{"compound": "Y3GaSi3", "space_group": "Imm2", "system": "(100) surface, 9.7 Å film", "method": "HSE06 hybrid DFT", "theoretical electronic band gap [eV]": 0.00}